tetragonal Co5Ni7 [No. 123] by DFT-r2SCAN => net magnetic moment μ 1.20 μB/atom
orthorhombic BaCu3Ga2 [No. 63] by DFT-r2SCAN => net magnetic moment μ 0.00 μB/atom
orthorhombic Ag2GeS3 [No. 36] by r²SCAN+rVV10 => net magnetic moment μ 0.00 μB/atom
orthorhombic AlN2Zr4 [No. 63] by DFT-r2SCAN => net magnetic moment μ 0.00 μB/atom
hexagonal As4KN3O6 [No. 191] by r²SCAN+rVV10 => net magnetic moment μ 0.00 μB/atom
cubic Cs3Se4V [No. 217] by DFT-r2SCAN => net magnetic moment μ 0.00 μB/atom
Cu3AuIn [Pnma] by DFT-r2SCAN => net magnetic moment μ 0.00 μB/atom
tetragonal As2CdLi2Mg [No. 115] by DFT-HSE06 => net magnetic moment μ 0.00 μB/atom
monoclinic GeMg31P32Ru32 [No. 8] by DFT-r2SCAN => net magnetic moment μ 0.00 μB/atom
monoclinic Ba4CaCr4Cu2F28 [No. 5] by r²SCAN+U (remark: the magnetic order is undecided) => net magnetic moment μ 0.21 μB/atom
monoclinic AgCl2 [No. 12] by r²SCAN+rVV10 => net magnetic moment μ 0.00 μB/atom
orthorhombic CHfTa [No. 62] by DFT-r2SCAN => net magnetic moment μ 0.00 μB/atom
cubic CaIr4Y [No. 216] by r²SCAN+rVV10 => net magnetic moment μ 0.00 μB/atom
triclinic AsCaP2 [No. 2] by DFT-HSE06 => net magnetic moment μ 0.00 μB/atom
Hf2TiN3 [I4/mmm] by DFT-r2SCAN => net magnetic moment μ 0.00 μB/atom
tetragonal AlGa2Ge5Ti4 [No. 119] by DFT-PBEsol => net magnetic moment μ 0.00 μB/atom
orthorhombic B90Hf44Pt [No. 65] by DFT-r2SCAN => net magnetic moment μ 0.00 μB/atom
Cu2AlS3 [Cc] by r²SCAN+rVV10 => net magnetic moment μ 0.00 μB/atom
monoclinic Au7Zn [No. 12] by r²SCAN+rVV10 => net magnetic moment μ 0.00 μB/atom
Li2HgSiSe4 [I-42m] by r²SCAN+rVV10 => net magnetic moment μ 0.00 μB/atom
NiAl31Bi16Sb16 [C2] by r²SCAN+rVV10 => net magnetic moment μ 0.00 μB/atom
Sn2Se5 [P1] by r²SCAN+rVV10 => net magnetic moment μ 0.00 μB/atom
orthorhombic Al6LuMn6 [No. 44] by DFT-r2SCAN => net magnetic moment μ 0.00 μB/atom
TiTa2Se7 [C2/m] by r²SCAN+D4 => net magnetic moment μ 0.00 μB/atom